First-principles data

ωB97X-D3(BJ) predicts that gaseous Co2(CO)8 (name: dicobalt octacarbonyl) has a Hirshfeld net atomic charge on each cobalt of -0.07 e, a minimum Hirshfeld charge on a single CO ligand of 0.01 e and a most positive carbonyl ligand charge (Hirshfeld) of 0.02 e.